amorphous InGaZnO4 of low density (5.24 g/cm³), O atom (bonded to 2 In and 1 Zn; to 1 In and 2 Zn without the defect; 2.77 Å from the defect) at an O vacancy with one H 3.7 Å away (charge -1; as H on metal; the missing O was bonded to 1 In and 2 Zn; the metals nearest to the vacant site are In at 1.7 Å, Zn at 1.8 Å, Zn at 1.9 Å, Zn at 2.5 Å and Zn at 3.2 Å) / r²SCAN (remark: not checked against measurements; a learned potential made the glass; metals trap two of the electrons, and in HSE06 such forms are almost never as stable as charge +1; without the cell's charged background, about 0.2 eV higher per unit of positive charge; with the core hole its sign may differ) / initial-state O 1s core-level binding energy shift relative to the O average in the defect-free film: -0.15 eV / O 1s binding energy shift without final-state effects, relative to the same atom in the absence of the defect: 0.08 eV
(2×1)-reconstructed Si(100) surface with each dimer atom capped by a single F, etch step (*Si)2(*SiF)SnF + F2(g) → (*Si)(*SiF)SnF2 + *SiF (F2 breaking the Sn-Si back bond; Sn in place of the reacting Si atom), lateral cell size: 1.18 nm² / HSE06-D3(BJ)//r2SCAN+rVV10 (remark: its k-points omit Γ, so the gap may be too wide) / calculated initial thin-slab band gap including surface states: 1.84 eV / energy of the highest occupied state of the initial slab, referenced to vacuum: -7.20 eV / E_LUMO (slab, before reaction, vs. vacuum): -5.36 eV / calculated band gap Eg of the thin slab after reaction (surface states included, any gas-phase product removed): 2.04 eV / highest occupied energy level of the slab relative to vacuum after the reaction step and removal of any gaseous product: -7.52 eV / E_LUMO of the reacted slab (E_vac = 0, any gas product removed): -5.48 eV
a-Ga-Zn-O (cation ratio Ga:Zn = 1:2), H atom (neighbours Ga at 1.59 Å (which has 4 O), Ga at 2.11 Å (4 O); nearest O at 2.52 and 2.62 Å) at an O vacancy holding two H (charge +2; as one H on metal and a hydroxyl; the missing O was bonded to 2 Ga and 1 Zn; nearest metals Ga at 1.9 Å, Ga at 1.9 Å, Ga at 2.9 Å, Zn at 3.0 Å and Zn at 3.3 Å) / LAK on r2SCAN geometries (remark: such values missed their lab check, which had only other elements; a learned potential made the glass) / ²H NMR quadrupolar coupling parameter C_Q: 0.085 MHz / asymmetry parameter of the nuclear quadrupole interaction: 0.05
aqueous cleavage of the Si-Sb bond of SiH2(OH)-SbH2 (a cluster model of antimony-doped silicon) by OH⁻ with N(CH3)4⁺, 1 M pre-complexed etchant, +3 explicit H2O, direct reaction, no adduct formed / ωB97M-V/C-PCM//B3LYP-D4 (remark: this method missed its lab check; the change with temperature is unreliable) / log₁₀(k_TST/s⁻¹) per bond (80 °C, [preassociated etchant] = 1 M): 5.9